Computed values

Crystal, Case, Functional, Remark, Result
β-Si3N4(0001) with 6.0 NH2 and 6.0 NH per nm², "band of the symmetric N-H stretch of hydrogen-bonded NH2 bonded to Si (one mode per cell) at the reacting site before the step N-MoF5* + N2H4 → N-MoF4(NHNH2)* + HF (earlier: MoF6 binds at N-H and loses F as HF; one surface proton had also moved), 1.5 nm² cell", rev-vdW-DF2, not checked against measurements, absolute IR intensity A per cell (E-field perpendicular to the surface) 2.5 km/mol
Si3H8* + I* → SiH3SiH2SiH2* + HI* on Si-terminated TaSi2(10-12), -, r2SCAN+rVV10//rev-vdW-DF2, "the same calculation in rev-vdW-DF2 missed its lab check; the surface itself rearranges; only an estimate, as no saddle converged", Ea relative to separately adsorbed reactants 0.99 eV